The reaction SiH4(g) + H* → SiH3* + H2(g) (exchange with a surface group; the molecule's Si atom gives one of its own H atoms to the leaving group, and takes the surface's) at a surface C atom on H-covered 4H-SiC(000-1) (0.98 nm² cell) was studied in r2SCAN+rVV10 (remark: not checked against measurements), where its E(pre-reaction complex) − E(surface) − E(gas-phase reactant) equals -0.16 eV, its overall reaction energy ΔE (isolated reactants → isolated products) equals -0.20 eV, its ΔE (separated reactants → adsorbed products, before desorption) equals -0.23 eV and its energy of desorption of the volatile reaction product equals 0.04 eV.
Within HSE06, the point defect In_Li in ferroelectric LiNbO3 (R3c, rhombohedral) is found to have a r_min(In–O), charge state q = +2 of 2.08 Å, a displacement of In from the lattice site in charge state +2 of 0.07 Å, a r_min(In–O), charge state q = +1 of 2.09 Å and a displacement of In from the lattice site in charge state +1 of 0.04 Å.
Within PBEsol ΔSCF on r2SCAN geometries, an O atom (bonded to 2 Hf at 2.10 to 2.20 Å and 2 Ti at 2.23 to 2.41 Å; 2.3 Å from the defect's centre; 1.5 Å into the orthorhombic Hf0.5Zr0.5O2 from the electrode's outer plane that the polarization points towards) at a Ti vacancy (in the electrode's outer plane that the polarization points towards) in a stack of TiN(111)–orthorhombic Hf0.5Zr0.5O2–TiN(111) sandwich structure with its oxygen content raised by 5.6 atoms/nm² (remark: atoms' shifts narrowly missed their lab check; one small model of the interface; the oxide has a head-to-head domain wall) is found to have an E_B(O 1s, with defect) − E_B(O 1s, same atom without defect) of -0.46 eV, an initial-state term of ΔE_B(O 1s) relative to the same atom in the defect-free model of -0.53 eV and a screening part of the defect-induced O 1s core-level shift (same atom, with vs. without the defect) of 0.07 eV.
loss of one H atom from adsorbed CH2CHCCH to the surface, forming CH2CHCC* and H*, on Al-terminated Al3Ta(110) was studied in harmonic transition-state theory on RPBE//rev-vdW-DF2, where its lg(k_fwd/s⁻¹) at 200 °C equals 0.8, its lg(k_fwd/s⁻¹) at 300 °C equals 3.0, its lg(k_fwd/s⁻¹) at 400 °C equals 4.6, its log10 of the reverse reaction rate per site in s⁻¹ at unit coverages and 300 °C equals 5.0 and its log10 of the reactive sticking coefficient at 300 °C equals -6.3.
Within r2SCAN+rVV10, polar orthorhombic (Pca21) Hf0.5Zr0.5O2 with Sc on 6.25% of the cation sites and compensating vacancies on 1.56% of the O sites ((111) film at -1% biaxial strain, one quasi-random Hf15Zr15Sc2O63 cell) is found to have an average QTAIM atomic charge of Sc of 2.11 e, an average QTAIM atomic charge of Hf of 2.72 e, an average QTAIM atomic charge of Zr of 2.69 e and an average QTAIM atomic charge of O of -1.35 e.
Within r2SCAN+rVV10, F-covered Al(100) at a coverage of 18.9 F atoms/nm², starting from the clean surface (lateral cell area of 1.27 nm²) (remark: a rebuilt layer, which a real surface needn't reach; from a provisional projection) is found to have an average F-Al ICOHP for added F bonded to 2 Al (at least one of them more than 0.6 Å above the F) of -4.93 eV and an average ICOBI-derived bond order between added F and its bonded Al neighbors (2 in all, at least one more than 0.6 Å above it) of 0.36.
Within rev-vdW-DF2//r2SCAN+rVV10, AlMe3 adsorbed on α-quartz SiO2(0001) with 9.7 F per nm² (coverage 0.70 per nm², reacted: split into AlC2H6F (with F from the surface, on F) and CH3 (on Si), 1 Al-C bond opened) (remark: not checked against measurements; counts from the monomer, though the vapour can be largely dimers; other products may be lower) is found to have a reactive adsorption energy E_ads vs. gas-phase adsorbate (more negative = stronger binding) of -1.27 eV.
Within r2SCAN+rVV10//rev-vdW-DF2, the reaction Ru(CH3)Cp(CO)2* + H* → RuCp(CO)2* + CH4* on Ru(0001) (remark: the same calculation in rev-vdW-DF2 missed its lab check; the path may rise further; only an estimate, as no saddle converged) is found to have an activation barrier with respect to the separately adsorbed reactants of 1.38 eV.
V_O near an interface of HfO2/SiO2/Si(001) (first SiO2/a-HfO2 interface (no. 2), 2.7 Å inside the HfO2, site coordination 3 Hf) was studied in TASK (remark: one site in one model; a lower structure may be missing; the same calculation in HSE06 missed its lab check), where its U_eff = E(q+1) + E(q−1) − 2E(q) at q = +1 equals 0.21 eV.
tetragonal (P42/nmc) Hf0.5Zr0.5O2 with Si on 6.25% of the cation sites (clamped to the polar phase's (001) plane at +2% biaxial strain, in its own lowest orientation, one quasi-random Hf15Zr15Si2O64 cell) was studied in LDA (remark: the same calculation in r2SCAN+rVV10 missed its lab check; the tetragonal cell is distorted, and is tetragonal only on average), where its relative energy ΔE (vs. monoclinic film) equals 38.8 meV per formula unit.
the aqueous cleavage of the Hf-N bond of Hf(NH2)3-NHHf(NH2)3 (a cluster model of a nitrogen-rich nitride of Hf) by acid hydrolysis with H3O⁺ (explicit solvation by 3 extra waters, 1 molar etchant, hydrolytic mechanism) was studied in ωB97M-V/SMD//B3LYP-D4 (remark: this method missed its lab check; includes the metal's uptake of water; the metal may hold too few waters; forms with a further bridge, which can be much lower, were left out), where its electronic energy of the reactant complex relative to the isolated reactants equals -620.8 kJ/mol, its ΔE‡ for Hf–N cleavage relative to separated reactants equals -562.8 kJ/mol and its electronic energy of the post-reaction complex with respect to the separated reactants equals -585.1 kJ/mol.
Within PBEsol on r2SCAN geometries, vacancy-assisted nickel migration in RuAl (Pm-3m, cubic) (substitutional on the Al site, paired with V_Al) (remark: not checked against measurements; a lower, disordered structure isn't counted; an upper bound; activation energies built on it missed their lab check) is found to have an activation energy for migration in three dimensions of 3.34 eV and an E_saddle,max (solute hops) − E_min (solute–vacancy pair) of 1.67 eV.
Within rev-vdW-DF2, substitutional Cu at the Mo site 0.6 Å below the Si-terminated Mo3Si(110) surface (remark: this method missed its lab check on pure metals) is found to have an E_f(Cu_Mo) with respect to solid Cu and Mo of 0.81 eV and a ΔE_seg (this site minus the equivalent site at 4.1 Å depth) of -0.92 eV.
W at the Σ3 (110) twist grain boundary in bcc Mo (1.19 solute atoms per nm²) was studied in PBEsol (remark: the same calculation in r2SCAN missed its lab check; the solute's site lies off the boundary plane), where its impurity segregation energy at its preferred segregation site, relative to its preferred site in bulk molybdenum (negative if bound) equals 0.01 eV.
Within r2SCAN+rVV10, one H2O molecule in a-HfSiO4 (energetically preferred site in one glass model, centered 2.46 Å from the nearest atom of the unperturbed network, closest approach H–O at 1.72 Å, guest at rest) (remark: a learned potential made the glass; for the intact gas, which may also react with the glass) is found to have an ω_harm of the guest (7th highest mode, fixed host) of 360 cm⁻¹, an ω_harm of the guest (8th highest mode, fixed host) of 250 cm⁻¹ and an ω_harm of the guest (9th highest mode, fixed host) of 190 cm⁻¹.
Within scalar-relativistic ωB97M-V, an isolated pair of neutral Mg and Se atoms (lowest electronic state found, relative to the separate atoms) (remark: not checked against measurements) is found to have an interaction energy at a separation of 1.1 Å of 45.77 eV, an interaction energy at a separation of 1.2 Å of 31.26 eV, an interaction energy at a separation of 1.3 Å of 21.29 eV, an interaction energy at a separation of 1.4 Å of 14.15 eV, an interaction energy at a separation of 1.5 Å of 8.958 eV and an interaction energy at a separation of 1.6 Å of 5.219 eV.
An O atom (bonded to 2 In and 2 Ga; 3.76 Å from the defect) at an O vacancy holding one H (charge +1; as H on metal; the missing O was bonded to 1 In and 3 Zn; nearest metals In at 2.0 Å, Zn at 2.1 Å, Zn at 2.2 Å, Zn at 2.7 Å and Zn at 3.2 Å) in amorphous InGaZnO_x (In/Ga/Zn molar ratio 3/1/1) was studied in r2SCAN (remark: such values missed their lab check; a learned potential made the glass), where its electric quadrupole coupling constant C_Q of the O-17 nucleus equals 3.65 MHz and its electric field gradient asymmetry parameter equals 0.23.
an intact O2 molecule in the interstitial space of amorphous In–Ga–Zn oxide (In/Ga/Zn = 2/3/1) (charge -2, as a peroxide ion, with O bonded to Ga at 2.10 Å, Ga at 2.11 Å, and O bonded to Ga at 2.07 Å, Ga at 2.15 Å, Ga at 2.26 Å) was studied in r2SCAN (remark: a learned potential made the glass), where its length of the O-O bond equals 1.454 Å, its maximum harmonic wavenumber ν̃_max of the defect atoms, host held fixed equals 932 cm⁻¹ and its average partial charge of that oxygen from Bader analysis equals -0.73 e.
Within r2SCAN-D4//ωB97X-D3(BJ), the CHFCl⁺ + H + 2e⁻ channel in electron ionization of gaseous CH2FCl is found to have a thermochemical threshold E_th(0 K) of 12.47 eV.
the SiH3⁻ + Se DEA channel of gaseous Se(SiH3) was studied in B2GP-PLYP-D3(BJ)//ωB97X-D3(BJ) (remark: not checked against measurements), where its thermochemical threshold E_th(0 K) equals 1.88 eV.
Within HSE06, C on O's site next to C on O's site in monoclinic HfO2 (P21/c) (charge +1, spin 1/2, on the O site with 3 Hf at a mean 2.08 Å and the O site with 3 Hf at a mean 2.08 Å, about C1 symmetry, nucleus: Hf with 5 O at 2.08 to 2.18 Å and 2 C at 2.22 to 2.29 Å, 2.29 Å from the atom with the most spin) is found to have a Voronoi atomic spin population ρ of 0.168 electrons, a PAW-sphere p spin population of the atom of 0.009 electrons and a d-projected spin magnetization within the atom's PAW sphere of 0.139 electrons.
Within ωB97M-V//ωB97X-D3(BJ), the cleavage of an isolated Se(NH2)⁺ ion into NH2⁺ and a neutral selenium atom (remark: not checked against measurements; spin-contaminated) is found to have a fragmentation energy at 0 K of 5.32 eV.
Within binary-encounter-Bethe (BEB) theory on Hartree-Fock orbitals with an ωB97M-V threshold, gaseous RuHCl2 (name: dichlorohydridoruthenium) (remark: not checked against measurements; Hartree-Fock's electronic state may differ from DFT's) is found to have a total electron impact ionisation cross-section at 100 eV of 10.8 Å², a total electron impact ionisation cross-section at 200 eV of 8.58 Å², a total electron impact ionisation cross-section at 500 eV of 5.06 Å² and a total electron impact ionisation cross-section at 1000 eV of 3.07 Å².
BaRu3Sn6 (Cmcm, orthorhombic) (structure optimized with r2SCAN, axes chosen so that b > a > c) was studied in HSE06 + Boltzmann transport with a constant relaxation time (remark: the same calculation in r2SCAN missed its lab check on Hall coefficients for a constant mean free path; so anisotropic that a polycrystal's value can lie far from the mean), where its ordinary Hall coefficient for B ∥ a and ω_cτ ≪ 1 at 295 K (R_H < 0 for electrons) equals -11.6 ×10⁻¹⁰ m³/C, its ordinary low-field Hall coefficient R_H for B ∥ b at 295 K (negative for electrons) equals 9.84 ×10⁻¹⁰ m³/C, its weak-field ordinary Hall constant at 295 K for a c-axis field (positive if hole-like) equals 30.8 ×10⁻¹⁰ m³/C and its direction-averaged ordinary low-field Hall coefficient R_H at 295 K (negative for electrons) equals 9.68 ×10⁻¹⁰ m³/C.
Within PBEsol on r2SCAN geometries, slip by 1/2[1-10] on (111) in AlSb (F-43m) (in the shuffle set, under 2% tensile biaxial strain in the plane) (remark: not checked against measurements) is found to have an unstable stacking fault energy γ_usf with relaxation only normal to the slip plane of 868 mJ/m².
Within r2SCAN+rVV10 with HSE06 band edges, the point defect N_S in wurtzite CdS (remark: this method missed its lab check on levels) is found to have a zero-phonon line for electron capture in charge state 0 of 1.59 eV, a Franck-Condon shift d_FC for capture of an electron by a center of charge 0 of 0.19 eV and a FWHM at room temperature of the luminescence from electron capture by a centre of charge 0 of 0.23 eV.
Within harmonic transition-state theory on optB88-vdW//rev-vdW-DF2, loss of one O atom from adsorbed CH3C(O)CHC(CH2)O to the surface, forming CH3C(O)CHCCH2* and O*, on Si-terminated NiSi2(111) (remark: the same calculation in rev-vdW-DF2 missed its lab check on barriers; the surface itself rearranges) is found to have a lg(k_fwd/s⁻¹) at 200 °C of 6.7, a lg(k_fwd/s⁻¹) at 300 °C of 7.7, a lg(k_fwd/s⁻¹) at 400 °C of 8.4 and a log10 of the reverse reaction rate per site in s⁻¹ at unit coverages and 300 °C of 7.9.
hcp Re (J ∥ [-12-10] on (10-10), single crystal, Fuchs-Sondheimer-type diffuse surfaces with p = 0) was studied in PBEsol + a Boltzmann size-effect model (remark: the lattice has imaginary phonons at 295 K in one or more functionals), where its ρ_film (5 nm, 295 K) equals 20.7 μΩ·cm, its ρ_film (10 nm, 295 K) equals 17.3 μΩ·cm and its ρ_film (20 nm, 295 K) equals 15.6 μΩ·cm.
Within B3LYP-D4/C-PCM, the third transition state in the aqueous oxidation of the Si-Si bond of SiH2(OH)-Si(SiH3)2GeH3 (a cluster model of SiGe) by H2O2 (3 further explicit waters, etchant at 1 mol/L, multistep oxidation; at this point: Si-O forms, Si-Si breaks, O-O breaks and H transfer) is found to have a distance between the central Si and the leaving Si of 2.478 Å and an unsigned wavenumber of the imaginary mode of 459 cm⁻¹.
Bis(tert-butylimido)bis(dimethylamido)molybdenum adsorbed on amorphous MoO3 with 4.1 × 10¹⁴ OH/cm² (model of Mo native oxide) (lateral cell area: 1.46 nm²) was studied in transition-state theory on optB88-vdW//r2SCAN+rVV10 (remark: not checked against measurements; an electron probably moves on adsorption; its electronic state is in doubt; one patch of a glass that a learned potential made; the adsorbed molecule is an ion), where its Arrhenius activation energy of molecular desorption at 250 °C equals 1.63 eV, its log10(k_des/s⁻¹) for molecular desorption at 150 °C equals 0.4, its log10(k_des/s⁻¹) for molecular desorption at 250 °C equals 4.1, its log10(k_des/s⁻¹) for molecular desorption at 350 °C equals 6.6 and its log10(k_des/s⁻¹) for molecular desorption at 450 °C equals 8.4.
Within rev-vdW-DF2, Co(CH3C(O)CHC(CH2)O)(acac)2 adsorbed on Co/Si-terminated CoSi(100) (acac: acetylacetonate) is found to have a shortest adsorbate-to-substrate Co–Si bond distance of 2.40 Å, a shortest Co(adsorbate)–Co(surface) bond length of 2.76 Å, a shortest adsorbate-to-substrate C–Co bond distance of 2.10 Å, a shortest adsorbate-to-substrate O–Si bond distance of 1.72 Å, a shortest adsorbate-to-substrate O–Co bond distance of 1.98 Å and a longest carbon-carbon bond length in the adsorbate of 1.50 Å.
near-interface Si dangling bond (back bonds: 2 N, 1 O) in Si2N2O on Si(001) (3.5 Å into the amorphous Si2N2O from interface 1, total charge 0, reaction: Si-H + H2O → Si-OH + H2) was studied in RPBE + transition-state theory with a kT/h prefactor (remark: one path at one site in one model; not checked against measurements), where its order of magnitude, log10(k/s⁻¹), of the forward rate with zero-point vibrational energy correction at 125 °C equals -4.7, its order of magnitude, log10(k/s⁻¹), of the forward rate with zero-point vibrational energy correction at 400 °C equals 2.7, its decadic logarithm of the ZPVE-corrected rate constant of the reverse reaction in s⁻¹ at 125 °C equals -6.6 and its decadic logarithm of the ZPVE-corrected rate constant of the reverse reaction in s⁻¹ at 400 °C equals 1.6.